First-principles data

- AuGaNiPd₃ [P6̄m2]: DFT-PBEsol average DOS within approximately ±0.2 eV of the Fermi level 0.574 states/eV per atom
- Rh [Fm3̄m], +2% uniaxial strain along [110]: PBEsol+DMFT largest paramagnetic-state d-shell local moment at long times 0.144 μ_B, instantaneous d-shell moment (maximum over sites) 1.327 μ_B, quasiparticle mass enhancement 1.232
- MgZr2Pt4Zn [R3m], R3m order with 25% unlike pairs: r2SCAN-L average DOS within approximately ±0.4 eV of the Fermi level 0.522 states/eV per atom
- C₂₆H₂₆Br₂N₂O₃ [P1̄]: r2SCAN+D3(BJ) average volume per atom 10 Å^3/atom
- CH₇Ga₃O [P1̄]: MS-B86bl (remark: doubtful) electron effective mass m* 2.93 m_0
- Co₅P₂Y₂ [P4/mmm]: TM (remark: doubtful) average DOS within approximately ±0.2 eV of the Fermi level 0.435 states/eV per atom
- Zr2Au4Cd3 [C2/m]: hybrid DFT (HSE06) formation energy from the elements -0.4 eV atom⁻¹
- AlCoMnPt [F4̄3m], +0.5% biaxial strain in the (110) plane: PBEsol+DMFT largest paramagnetic-state d-shell local moment at long times 3.642 μ_B, instantaneous d-shell moment (maximum over sites) 3.783 μ_B